DFT results

When Ir2Zn5 in C2/c is calculated with DFT (r2SCAN), the L* (CIELAB colour) is 78, the a* value is -2, the b* is 5 and the C* value in CIELAB color space is 5.
When orthorhombic LaSn2Te4 in #63 is calculated with r2SCAN+rVV10, the N(EF) with SOC is 0.48 per eV per atom.
We ran DFT (r2SCAN) on Yb5Pt3 in P63/mcm and found that its Drude plasma frequency is 1.68 eV, its RMS Fermi velocity is 1.83 ×10⁵ m/s, its ρ0λ product is 36.6 ×10⁻¹⁶ Ω m², its lowest Drude plasma frequency is 1.42 eV, its largest principal plasma frequency is 2.10 eV and its resistivity scaling figure of merit ρλ for the best axis is 23.7 ×10⁻¹⁶ Ω m².
When monoclinic Ba7PdAg4 in #8 is calculated with DFT (r2SCAN), the average Bader volume of Ba is 37.1 Å³, the average Bader volume of Pd is 44.0 Å³ and the average Bader volume of Ag is 50.8 Å³.
We ran DFT (r2SCAN) on monoclinic BiTi4S8 in #5 and found that its elastic stiffness constant C11 is 130 GPa, its elastic stiffness constant C12 is 26.5 GPa, its elastic stiffness constant C13 is 28.1 GPa, its elastic stiffness constant C22 is 121 GPa, its elastic stiffness constant C23 is 30.0 GPa and its elastic stiffness constant C33 is 70.3 GPa.
When orthorhombic Zr4Cr2Ge5 in #72 is calculated with DFT (r2SCAN), the mean Bader effective charge QB of Zr is 1.36 e, the mean Bader effective charge QB of Cr is 0.57 e and the mean Bader effective charge QB of Ge is -1.31 e.
When NaCuCdS2 in P3m1 is calculated with DFT (r2SCAN), the average Bader volume of Na is 9.1 Å³, the average Bader volume of Cu is 16.0 Å³, the average Bader volume of Cd is 19.2 Å³ and the average Bader volume of S is 27.9 Å³.
We ran DFT (r2SCAN) on cubic K2PaWO6 in #225 and found that its magnetization M is 0.10 μB per atom.
We ran DFT (r2SCAN) on tetragonal Ru2TaSn in #139 and found that its distance between the nearest ruthenium and tin atoms is 2.75 angstrom and its distance between the nearest ruthenium and tantalum atoms is 2.75 angstrom.
When orthorhombic Ni2CuAl in #65 is calculated with DFT (r2SCAN), the real permittivity ε′ at 633 nm is -7.5 and the imaginary permittivity ε″ at 633 nm is 18.
When orthorhombic La3NiAl4 in #59 is calculated with DFT (r2SCAN), the ρλ figure of merit along the worst transport axis is 29.1 ×10⁻¹⁶ Ω m².
We ran DFT (r2SCAN) on Ti2TcRu in Fm-3m and found that its distance between the nearest titanium and ruthenium atoms is 2.66 angstrom and its distance between the nearest titanium and technetium atoms is 2.66 angstrom.
When AgUVO6 in P21/c is calculated with hybrid DFT (HSE06), the theoretical Eg is 3.36 eV.
When triclinic AgNi2TeO6 in #1 is calculated with r2SCAN+U, the mean atomic volume is 11.3 Å^3/atom.
When Ag4Zn6F19 in C2 is calculated with DFT (r2SCAN), the log-log slope of magnetic moment versus volume is -0.01 and the bulk modulus B is 67.2 GPa.
We ran r2SCAN+rVV10 on triclinic C17H18ClNO in #2 and found that its hull distance is 179 meV atom⁻¹, its cohesive energy is 4.91 eV per atom and its mass per unit volume is 1.35 g/cm3.